Calculated properties

Task: estimate the r²SCAN+rVV10 result for Ga2S3 (monolayer, structure type α-In2Se3) (in a form with sixfold metals and the middle anion moved along a lattice vector, on its own relaxed lattice) (remark: not checked against measurements).
Answer: total-energy difference E − E(polar) 80.46 meV per 5-atom cell

Task: estimate the r²SCAN with HSE06 band edges result for a Se(Ge) center in diamond-cubic Ge [Fd-3m] (remark: an unsure finite-size correction; a charge may not be stable; spin-orbit coupling matters here, and is left out; this method missed its lab check).
Answer: transition level ε(+2/+1) measured from the VBM 0.18 eV and transition level ε(+2/+1) measured down from the CBM 0.58 eV
In experiments on Ge (Fd-3m), the defect level above the valence band is 0.22 eV (single crystal, for Se, double donor, singly ionised Se+ level, Fermi level spectroscopy) and the defect level below the conduction band is 268 meV (for Se, double donor, neutral state D0 (0/+), substitutional).

Q: What does transition-state theory on optB88-vdW//r²SCAN+rVV10 give for MoOF4 adsorbed on a full inhibitor layer of acetic acid (bound by AcOH → C2H3O2* + ½ H2; 5.6 per nm²) on bare TiN(100) (1.78 nm² cell, gas at 10 Pa) (remark: not checked against measurements; each molecule is taken to wait as the bound ion; its electronic state is in doubt; the adsorbed precursor is ionized, so this holds only at about one per cell; with estimated vibrations)?
A: The base-10 logarithm of the equilibrium fractional coverage of the intact adsorbate at 400 °C, without reactions is -3.3.

Q: What does RPBE give for tantalum at the coincidence-lattice interface between the (0001) face of Ru and the (001) face of TiN (one solute atom per 1.01 nm², matched at 16:11 surface cells, rotated by 4.3°, TiN strained by 3.1% and -0.2%) (remark: the same calculation in r2SCAN missed its lab check; an idealized interface, with no sites tried inside the TiN)?
A: The Δ(2γ_int) per solute atom in the Rice-Wang model, solute on the Ru fracture surface (negative = embrittling) is 0.17 eV.

Q: What does hybrid DFT (HSE06) give for a Ni(i) center in sapphire (Al2O3) (in its lowest form at each charge) (remark: not checked against measurements)?
A: The Ω_rel for q = +1 with EF at the valence-band maximum is 10.5 Å³ and the relaxation volume at charge +1, Fermi level at the bottom of the conduction band is 18.7 Å³.

Q: What does r²SCAN on HSE06 geometries give for interstitial C next to interstitial N in 4H-SiC [P63mc] (4H polytype, charge 0, spin 1/2, about C1 symmetry, nucleus: Si with 4 C at 1.85 to 1.90 Å, 2.76 Å from the atom with the most spin) (remark: this charge is never the stable one; the isotropic part lacks core polarization)?
A: The isotropic hyperfine interaction with the ²⁹Si nucleus is -119 MHz and the anisotropic ²⁹Si hyperfine constant b (A∥ = a + 2b) is -7.45 MHz.

Task: estimate the ωB97M-V//ωB97X-D3(BJ) result for the gas-phase oxidative addition IrCl3 + HCl → IrHCl4.
Answer: Eckart-barrier tunneling enhancement factor at the highest saddle point at 100 °C 1.5, Eckart-barrier tunneling enhancement factor at the highest saddle point at 200 °C 1.3, Eckart-barrier tunneling enhancement factor at the highest saddle point at 300 °C 1.2 and Eckart-barrier tunneling enhancement factor at the highest saddle point at 400 °C 1.1

Q: What does scalar-relativistic MP2 give for an isolated neutral Si–Bi atom pair (lowest electronic state found, head-on collision, by centre-of-mass energy) (remark: not checked against measurements)?
A: The turning-point distance for a collision energy of 300 eV is 0.843 Å and the turning-point distance for a collision energy of 1000 eV is 0.597 Å.

Q: What does optB88-vdW//rev-vdW-DF2 give for SiFI2_ad → SiFI_ad + I_ad on TiSi2(021) (C49 phase, Si termination, axes b > c > a) (remark: the same calculation in rev-vdW-DF2 missed its lab check; no saddle, as the path falls straight to the products)?
A: The barrier along the proposed path, relative to the adsorbed reactant is 0.12 eV.

Q: What does DFT (r2SCAN) give for Cl substituting for Te at the (111) coherent twin boundary in CdTe [F-43m] (a rotation twin, charge +1)?
A: The QTAIM charge of Cl in the site adjacent to the fault plane is -0.69 e, the shortest interatomic distance from Cl at the site adjacent to the fault plane (closest site) is 2.905 Å, the net atomic charge of Cl from Bader analysis, far from the fault is -0.69 e and the shortest interatomic distance to Cl at a site far from the fault is 2.907 Å.

Q: What does ωB97X-D3(BJ) give for gaseous ScCl2I⁺ (doublet, cation of: dichloroiodoscandium)?
A: The harmonic vibrational frequency of mode 1 of 6 (ascending order) is 45 cm^-1, the harmonic vibrational frequency of mode 2 of 6 (ascending order) is 75 cm^-1, the harmonic vibrational frequency of mode 3 of 6 (ascending order) is 79 cm^-1, the harmonic vibrational frequency of mode 4 of 6 (ascending order) is 234 cm^-1, the harmonic vibrational frequency of mode 5 of 6 (ascending order) is 437 cm^-1 and the harmonic vibrational frequency of mode 6 of 6 (ascending order) is 527 cm^-1.

Q: What does r²SCAN+rVV10 on rescaled r²SCAN geometries give for B bound to the Al vacancy in RuAl [Pm-3m] (B next to 8 Ru and 6 Al) (remark: not checked against measurements; the lone vacancy reconstructs, with one Ru atom moved from its own site to a site of Al)?
A: The ZPE-uncorrected E_bind(B_i–vacancy) with attraction taken as positive is 2.67 eV and the Eb(B–vacancy) for interstitial B (positive = bound, incl. r²SCAN ZPE) is 2.77 eV.